Computed values

Q: What does PET-OMat, by classical dynamics give for FeAl3O6 [R3] (temperature: 1600)?
A: The linear thermal expansivity α averaged over 300–1600 K in MD with a foundation potential is 11.8 ppm/K.

Q: What does PET-MAD give for Ra2YPaO6 [I4/m] (temperature: 1600)?
A: The linear thermal expansivity α averaged over 300–1600 K in MD with a foundation potential is 9.5 ppm/K and the axial CTE anisotropy α_max − α_min (300–1600 K, universal MLIP MD) is 0.3 ppm/K.